CrIr3 (Pm-3m) | r²SCAN | D$_{calc}$ 18.93 g/cc | E$_{compound}$ − E$_{competing}$ phases -38 meV atom⁻¹ | E$_{coh}$ per atom 6.46 eV per atom | density of states at the Fermi energy 0.70 per eV per atom